CH4/Si(100)-p(2×2), clean surface with buckled dimers, not dissociated, surface concentration 0.85E14 cm-2 by r²SCAN+rVV10 => shortest non-bonded adsorbate C to surface Si distance 3.27 angstrom, largest change in C-H bond length on adsorption 0.003 angstrom